{"formula": "half-Heusler VFeSb", "xc": "r²SCAN", "largest site-resolved magnetic moment [Bohr magnetons]": 1.81, "magnetization [T]": 0.00, "absolute DOS spin polarization at EF [%]": 97}
{"formula": "LaMn2GeN (112)", "sg": "Cmcm", "xc": "r²SCAN", "surface formation energy [J m⁻²]": 1.12}